Simulation summary

Crystal & System & Theory & Remark & Excess activation energy of vacancy-mediated hopping over Ta's own (hop barrier difference less vacancy binding) [eV] \\
\hline
Ta-site Be in amorphous TaB$_2$ & mean of the per-site values & PBEsol on r2SCAN geometries & not checked against measurements; a learned potential made the glass; some hops end in hardly any well; some hops differ from the host atom's; only 2 sites gave a value; sites were chosen for an easy hop of the host's atom & -0.87 \\
Ta-site Bi in amorphous TaC & mean of the per-site values & r2SCAN meta-GGA & not checked against measurements; a learned potential made the glass; some hops don't start from their lowest state; some hops differ from the host atom's; only 1 site gave a value; sites were chosen for an easy hop of the host's atom & -1.67 \\
Ta-site Bi in amorphous Ta$_{50}$Si$_{20}$N$_{30}$ & mean of the per-site values & r2SCAN meta-GGA & not checked against measurements; a learned potential made the glass; some hops end in hardly any well; some hops differ from the host atom's; only 2 sites gave a value; sites were chosen for an easy hop of the host's atom & -2.40 \\